CsRb4SnP3 (P21/c) by Boltzmann equation in r²SCAN+rVV10 → coherence fraction κ_C/(κ_P + κ_C) at 300 K in vdW-corrected r2SCAN 41 %, κ_ph anisotropy ratio (max/min, 300 K, r2SCAN-BTE) 1.11, smallest eigenvalue of the κ_L tensor at 300 K (r2SCAN-BTE) 0.36 W m⁻¹ K⁻¹, average frequency-normalised phonon broadening at 300 K from r2SCAN including dispersion interactions 4.5 %, orientation-averaged phonon thermal conductivity at 300 K from r²SCAN Boltzmann transport calculations 0.38 W m⁻¹ K⁻¹